First-principles data

| Compound | Space group | Case | Method | Remark | Static dielectric constant ε_0 | experiment |
|---|---|---|---|---|---|---|
| TiO2(B) | C2/m | +1.5% shear strain between [001] and [010] | r²SCAN | - | 29.9 | unstrained TiO2 (rutile, P42/mnm): static permittivity 100 (static) |
| SiGeO4 | P1 | -0.5% biaxial strain in the (100) plane | r²SCAN | - | 5.2 | - |
| NbVO5 | P4/nmm | - | GGA-PBEsol | - | 24.7 | - |
| tetragonal MgB₂SiN₄ | I-42m, tetragonal | - | r²SCAN+D3(BJ)-ATM | - | 11.0 | - |
| rhombohedral scandium gallium aluminum nitride (Sc₂GaAl₂N₅) | R3m, rhombohedral | - | GGA-PBEsol | - | 37.5 | - |
| orthorhombic rubidium indium phosphide (Rb₃InP₂) | Ibam, orthorhombic | - | r²SCAN | doubtful | 11.7 | - |
| rhombohedral sodium silver indium chloride (NaAg₂InCl₆) | R3, rhombohedral | biaxially strained by -4.5% in the (0001) plane | GGA-PBEsol | - | 8.4 | - |
| rhombohedral barium lanthanum tin oxide (BaLa₂SnO₆) | R3, rhombohedral | -1.5% uniaxial strain parallel to [0001] | GGA-PBEsol | - | 18.7 | - |